Calculated properties

| crystal | symmetry | system | theory | result |
|---|---|---|---|---|
| W2MoGe2Si4 | Cm, No. 8 | ε_[010] = -4.5%, uniaxial | MACE-MPA-0 (machine-learned potential) | atomic volume 13.8 A^3/atom |
| ordered TaAs0.5P0.5 | Imm2, No. 44 | ε_[100] = +1.5%, uniaxial | PET-MAD-S 1.6 (machine-learned potential) | atomic volume 16.6 A^3/atom |
| SbTaBi2Br2 | P-6m2, No. 187 | - | PBE+D3(BJ) | density of electronic states g(E) within roughly 0.2 eV on either side of the Fermi level 0.473 states/eV per atom |
| thallic arsenate (TlAsO4) | I-4, No. 82 | - | HSE06@PBE | calculated band gap 3.02 eV |